cubic BaAg4F12 (space group #229) by r2SCAN meta-GGA → average interband dielectric loss factor ε″ over the 800–2500 nm band 8.1
rhombohedral Ba2FeWO6 (space group #166) by r²SCAN+U shifted to the HSE06 gap → n∞ 2.22, ε∞ 4.91, real refractive index (589 nm) 2.38, long-wavelength refractive-index anisotropy 0.110, 589 nm birefringence 0.218, direct optical absorption onset E_onset at 1 μm⁻¹ 2.40 eV